Simulation summary

Crystal, Case, Functional, Remark, ΔH_rxn(298 K) [eV]
the reaction MoI4(g) + 2 H2(g) → Mo(s) + 4 HI(g), -, CCSD(T) with measured sublimation enthalpies, -, 0.05
reaction Ru(acac)3(g) + 15/2 H2(g) → Ru(s) + 6 CO(g) + 9 CH4(g), acac: acetylacetonate, ωB97M-V with measured sublimation enthalpies, this method missed its lab check, -3.06
reaction RhCl(CO)2(g) → Rh(s) + 1/2 Cl2(g) + 2 CO(g), -, CCSD(T) with measured sublimation enthalpies, -, 0.54